conversion of [Ti(C2O4)(OH)2(H2O)2] to [Ti(C2O4)2(H2O)3] in water with uptake of C2H2O4 and release of H2O, ligand, in any protonation state: oxalate / r2SCAN-D4/SMD//B3LYP-D4 with no outer waters (remark: not checked against measurements, and ωB97M-V/SMD's mean absolute error on binding constants is 9.3 log units) / logarithm of the equilibrium constant (log_10 K) at 25 °C: -0.3
the aqueous conversion of [Hg(C3H3O4)(H2O)4]⁺ (distorted trigonal bipyramidal, singlet, ligand bound by 1 carboxyl O, protonated at carboxyl O) to [Hg(C3H3O4)(H2O)5]⁺ (octahedral, singlet, ligand bound by 1 carboxyl O, protonated at carboxyl O), balanced by liquid water; ligand, in any protonation state: malonate / r2SCAN-D4/SMD//B3LYP-D4 with no outer waters (remark: not checked against measurements) / standard ΔG at 25 °C: 3.5 kJ mol⁻¹
CaF2 (space group Fm-3m), Na–Y complex (Na_{Ca}–Y_{Ca}), lowest-energy structure taken separately for each charge / r²SCAN (remark: not checked against measurements) / relaxation volume ΔV_rel of the 0 charge state: 0.5 Å³ / minimum dE_f/dε over defect orientations for biaxial tensile strain in the (001) plane, charge state 0: -6 meV/% / (dE_f/dε_∥)_max over orientations, (001) biaxial strain, tension positive, q = 0: -4 meV/% / minimum ∂E_form/∂ε over orientations, uniaxial tension along [110] with lateral relaxation, charge state 0: -3 meV/% / strain sensitivity of the defect formation energy under [110] uniaxial tensile stress, signed maximum over orientations (q = 0): 0 meV/%
bare Mo(110), band of the rock of CH3 bonded to Si (mixed with the rock of CH3 bonded to Mo and Si; the higher in wavenumber of 2 such; one mode per cell) at the reacting site after the step SiMe3(NMe2) → SiMe3* + NMe2*, 1.1 nm² cell / rev-vdW-DF2 (remark: such values missed their lab check in r2SCAN+rVV10; the product may have lower forms) / harmonic vibrational frequency: 800 1/cm
ordered Mg0.5Zn0.5O (space group Pmc21), Li-for-Zn substitution (Li_{Zn}), chemically ordered alloy, elemental reservoirs (Δμi = 0 for all species) / HSE (remark: a lower state may be missing; not checked against measurements) / ΔHf (EF = E_VBM + Eg/2): 0.72 eV / preferred defect charge q with the electron chemical potential at mid-gap: -1 e / charge-state +1 formation energy (EF at the VB maximum): 1.49 eV / charge-state 0 formation energy (EF at the VB maximum): 1.98 eV / charge-state -1 formation energy (EF at the VB maximum): 2.65 eV
clean nickel (111) surface, ordered monolayer of the amine C18H39N (R-NH2 → RNH2*, R = octadecyl), surface density 4.81 molecules per nm², 1 in each cell / rev-vdW-DF2 (remark: this kind of calculation missed its lab check; such tilts were far too large) / chain tilt angle from the surface normal: 35 deg
a 6-atom In cluster on Ir(111), lowest flat-lying form / r2SCAN+rVV10 / smallest In-In separation within the cluster: 2.99 Å / d_min to surface Ir: 2.68 Å / sum of the Bader charges of the cluster atoms: 2.45 e / net Hirshfeld spin moment of the cluster: 0.0 Bohr magnetons / cluster–support adhesion energy, E_adh (gas-phase cluster fixed in the adsorbed geometry as reference, positive for binding): 14.09 eV
initially bare cubic TaN(100), then modified (N replaced by O: 5.2 per nm²), recoil ejection of N from the surface, kick along the outward normal to the N atom, which has 4 N-Ta bonds to the surface and lies 2.38 Å below the highest atom, 0.77 nm² cell at 0 K, one trajectory after a recoil of 11.41 eV / r2SCAN molecular dynamics / highest force resisting the escape of N from the surface: 5.53 eV/Å / height gained by the nitrogen atom at the force maximum: 1.72 Å / outgoing angle θ_out measured from the normal as the N gets clear of the surface: 50 deg / lateral kinetic energy of the N atom as it clears the surface: 0.98 eV / lattice kinetic energy as the departing N atom clears the slab: 1.28 eV / largest slab-atom displacement at the moment the ejected N comes clear: 0.42 Å
WSi2 (space group I4/mmm), S diffusing interstitially, (001) in-plane, fastest direction overall, S2 gas at 1 bar, extrapolated from infinite dilution assuming no compound forms / PBEsol + harmonic transition-state theory on rescaled r2SCAN geometries and vibrations (remark: not checked against measurements) / log₁₀ of the permeability Φ (atoms m⁻¹ s⁻¹) at 100 °C: -76.7 / log₁₀ of the permeability Φ (atoms m⁻¹ s⁻¹) at 400 °C: -34.8 / log₁₀ of the permeability Φ (atoms m⁻¹ s⁻¹) at 800 °C: -15.4
H⁺ release from aqueous [Mg(C5H7O2)(H2O)4]⁺ to form dissolved [Mg(C5H7O2)(OH)(H2O)3], ligand, in any protonation state: acetylacetonate / r2SCAN-D4/SMD//B3LYP-D4 with no outer waters and a literature proton hydration energy (remark: the same calculation in ωB97M-V/SMD missed its lab check; the method's mean absolute error on like measurements is 4.0 log units) / ionisation constant pKa at 25 °C: 14.1
bare GaN(10-10) surface, ordered monolayer of the phosphonic acid C12H24F3O3P (R-PO(OH)2 → RPO3H* + H*, R = 12,12,12-trifluorododecyl, H* on a surface anion), surface density 3.04 molecules per nm², 1 in each cell / optB88-vdW on rev-vdW-DF2 geometries (remark: this kind of calculation missed its lab check; such changes were mostly too negative; protons moved, so the layer isn't quite the equation's product) / work function shift ΔΦ on coating (vacuum-level step, excluding band bending): 1.14 eV
amorphous In-Ga-Zn oxide (In:Ga:Zn = 5:1:3), O atom (bonded to 3 In and 1 Zn; 2.94 Å from the defect) at an O vacancy (charge +2; the missing O was bonded to 3 In and 1 Zn; nearest metals Zn at 2.2 Å, In at 2.4 Å, In at 2.5 Å, In at 2.6 Å and In at 3.0 Å) / r²SCAN (remark: such values missed their lab check; a learned potential made the glass; the sign means little, as η is near 1) / ¹⁷O quadrupole coupling constant (C_Q): 1.78 MHz / EFG tensor asymmetry: 0.97
Ag (space group Fm-3m), Al replacing Ag at the coherent twin interface with (111) twin plane / PBEsol on rescaled r2SCAN geometries (VASP) (remark: not checked against measurements) / segregation energy at the site closest to the fault plane (negative = bound): -0.027 eV
interstitial H near the interface of pseudomorphic Si on Si0.75Ge0.25(001), 2.7 Å into the Si0.75Ge0.25 from interface 1, bonded to 2 Si at charge +1, bonded to 1 Si at charge -1, Fermi level at the VBM of Si0.75Ge0.25, against H2 molecules / r²SCAN (remark: one site in one model; not checked against measurements) / formation energy of the defect with charge q = +1: 1.21 eV / formation energy of the defect with charge q = 0: 1.64 eV / formation energy of the defect with charge q = -1: 1.95 eV
4H-SiC, Cl-for-C substitution (Cl_{C}), polytype 4H, site C_h, q = -1, N_def = 1E20 cm^-3, carrier scattering excluded, direction-averaged / PBEsol (partly with r2SCAN force constants) + T-matrix and Boltzmann transport (remark: the same calculation in r2SCAN missed its lab check on dopants that give free carriers; the defect's scattering is probably a little low; from a small supercell, whose images affect the defect strongly) / 300 K lattice thermal conductivity with phonon MFPs boundary-limited to 20 nm: 22.1 W/m·K / 300 K lattice thermal conductivity with phonon MFPs boundary-limited to 100 nm: 43.7 W/m·K / 300 K lattice thermal conductivity with phonon MFPs boundary-limited to 1000 nm: 83.0 W/m·K
indium zinc oxide (amorphous, 1 In per 1 Zn), mean spectrum of 8 random O atoms, defect-free quenched configuration #7, spectral broadening 1 eV, measured ZnO peak used as the energy calibration standard / LAK with a full core hole on r2SCAN geometries (remark: not checked against measurements; a learned potential made the glass) / oxygen K-edge photoabsorption cross section at peak 1 of 2: 0.82 Mb / peak absorption cross section at the oxygen K edge (2nd peak out of 2): 0.74 Mb